First-principles data

HSE06 at r²SCAN's lattice predicts that S on O's site in bixbyite In2O3 (space group Ia-3) (charge 0, C1 symmetry) has a mean distance from S to 3 In neighbours (for the defect's S) of 2.399 Å.